Simulation summary

1. trigonal MoTi2N3 (P-3m1, no. 164): WC formation enthalpy -1.66 eV/atom